SSnTe [P3m1, trigonal] was studied in PET-OMAD-S (machine-learned potential) (remark: doubtful: it includes the strain energy of another functional's geometry), where its total energy with respect to the P2/m structure equals 29.05 meV/atom.
CoAsO4 [Pnc2] was studied in RPA@r2SCAN, where its total energy with respect to the P2/m structure equals -32.36 meV/atom.